TaMnIr2 (I-4m2) was studied in PET-OMat-S (machine-learned potential) (remark: not the ground state), where its average volume per atom equals 14.9 Å^3/atom.
Within r²SCAN, BaSrCdSb2 (Cmc21) (remark: without LO-TO splitting) is found to have a maximum zone-center phonon frequency (no LO-TO splitting) of 151 1/cm.